G0W0 with the Bethe-Salpeter equation (from r²SCAN) gives Cs2KBP2 (R-3m) a lowest G₀W₀-BSE excitation energy at Q = 0 of 2.72 eV and a theoretical electron–hole binding energy counted in the optical gap E$_{opt}$ of 0.52 eV.

G0W0 with the Wannier-Mott model (from r²SCAN) gives BaLu2O4 (Pnma) a lowest G₀W₀-BSE excitation energy at Q = 0 of 5.05 eV.

G0W0 with the Bethe-Salpeter equation (from r²SCAN) gives sodium cadmium bromide (NaCdBr$_3$) (No. 148) a lowest G₀W₀-BSE excitation energy at Q = 0 of 4.83 eV and a theoretical electron–hole binding energy counted in the optical gap E$_{opt}$ of 0.55 eV.

G0W0 with the Bethe-Salpeter equation (from r²SCAN) predicts that Ca2Al2SiO7 (P21) has a lowest G₀W₀-BSE excitation energy at Q = 0 of 6.99 eV and a theoretical electron–hole binding energy counted in the optical gap E$_{opt}$ of 0.83 eV.